When orthorhombic Al4 C1 S4 (space group Cmc21) is calculated with LDA, the harmonic mean of the directional hole effective masses is 0.830 m0.
We ran HSE06 on Na2CuAs (space group Cmcm) (-1% uniaxial strain along [001]) and found that its longest As bond length in the first coordination shell is 2.339 angstrom and its mean ε_trans is 0.268 %.
When monoclinic As1 Bi1 Lu2 O8 (space group C2) is calculated with HISS, the calculated minimum direct energy gap is 3.972 eV.
We ran MACE-MPA-0 (machine-learned potential) on trigonal Be1 S2 Zn1 (space group P3m1) (remark: without LO-TO splitting) and found that its ω_max(Γ) is 517 1/cm.